Calculated properties

* Sc-doped wurtzite GaN with Sc on 45.8% of cation sites, 0 GPa, Ga26Sc22N48 quasirandom supercell, single configuration: r2SCAN meta-GGA (remark: the same calculation in r2SCAN+rVV10 missed its lab check) ion-clamped dielectric constant perpendicular to c 5.83, high-frequency relative permittivity ε_∞ along c 6.03
* bare tungsten(110), full inhibitor layer of p-toluidine (bound by toluidine → C7H8N* + ½ H2), supercell area 1.48 nm², surface density 2.0 molecules per nm²: optB88-vdW//r2SCAN+rVV10 (remark: r2SCAN+rVV10 missed its lab check on layers' densities and losses) average reaction energy per molecule -2.27 eV, reaction energy for re-adsorption of the most weakly bound molecule -1.46 eV
* dissociation of adsorbed Mo(PF)F into adsorbed Mo(PF) and F on Mo(110): harmonic transition-state theory on rev-vdW-DF2 (remark: this method missed its lab check on barriers) decadic logarithm of the forward rate coefficient in s⁻¹ at 200 °C 6.6, decadic logarithm of the forward rate coefficient in s⁻¹ at 300 °C 7.7, decadic logarithm of the forward rate coefficient in s⁻¹ at 400 °C 8.5, common logarithm of the rate constant of the back reaction in s⁻¹ per site, at 300 °C and unit coverages 10.2
* dissociative electron attachment to gas-phase SeO3 yielding SeO2⁻ + O: CCSD(T)//ωB97X-D3(BJ) (remark: not checked against measurements) thermochemical threshold at 0 K 0.26 eV
* HCl-covered AlN(10-10) (4.3 HCl/nm², initially bare), surface area of 0.93 nm² per cell: RPBE//r2SCAN+rVV10 shift of the vacuum level from the unmodified surface, relative to the potential deep in the slab 1.67 eV
* tantalum diboride (P6/mmm), vacancy-mediated Co diffusion, replacing tantalum, with a tantalum-site vacancy as its partner: PBEsol on r2SCAN geometries (remark: the same calculation in r2SCAN missed its lab check; an upper bound) extrinsic diffusion activation energy (fixed vacancy concentration) 5.06 eV
* Mo atom inserted into amorphous Ru46W28N26, largest-void insertion with ionic relaxation, mean of the per-site values: PBEsol on r2SCAN geometries (remark: the same calculation in r2SCAN missed its lab check; a learned potential made the glass; other atoms move most in some hops; some hops don't start from their lowest state; single hops understate the barrier to diffusion) minimum single-hop barrier 1.20 eV, insertion energy at the transition state of the easiest hop, with respect to bulk Mo 1.23 eV
* Si vacancy near the interface of SiO2 on the polar faces of 4H-SiC (model 4), within the 4H-SiC layer, 3.8 Å from its C-polar (000-1) face adjoining SiO2 at interface 2, site bonded to 4 C: HSE06 hybrid DFT (remark: one site in one model) net magnetic moment (spin only) in charge state -4 0.00 μB, minimum C–C distance across the vacancy (q = -4) 3.36 Å
* gaseous HfH(CH3)2Cp: ωB97X-D3(BJ) μ_tot 1.84 D
* adsorbed CCH2CHC on Ir(211) with preadsorbed O at 3.7 atoms/nm², in-plane cell area 1.09 nm²: r2SCAN+rVV10//rev-vdW-DF2 (remark: the same calculation in rev-vdW-DF2 missed its lab check on clean surfaces) E_form using CH4 gas and H2 gas as references 4.19 eV, weakening of adsorption relative to the clean surface (positive if weaker) 0.68 eV
* cubic diamond (carbon), substitutional Ti impurity (Ti_C), lowest formation energy configuration for each q: HSE06 hybrid DFT minimum principal component of the elastic dipole tensor, charge state -1, Fermi level at the valence band maximum (positive for expansion) 33.8 eV, P_2 (principal elastic dipole components ordered P_1 ≤ P_2 ≤ P_3, positive = expansive), q = -1, E_F = E_VBM 33.8 eV, largest principal value of the elastic dipole tensor in charge state -1 with the Fermi level at the VBM (positive for lattice expansion) 41.6 eV
* amorphous MoO3 slab with a surface OH density of 4.1 per nm², modeling the native oxide on molybdenum, reaction RuO4 → RuO4 (which only trades O with the surface, and is left with no bond to it), surface cell area 1.46 nm², p = 10 Pa: transition-state theory on r2SCAN+rVV10 (remark: this method missed its lab check on sticking probabilities; an upper limit; from a constrained structure, not a true saddle; one patch of a glass that a learned potential made; with estimated vibrations) Arrhenius activation energy for reaction from the adsorbed state (250 °C) 1.15 eV, log10 of the attempt frequency for reaction from the adsorbed state in s⁻¹ at 250 °C 13.2, log10[k(250 °C)/s⁻¹] for the adsorbed precursor state reacting 2.1, log10(r_fwd / s⁻¹) per site at 250 °C, reverse reaction neglected -4.7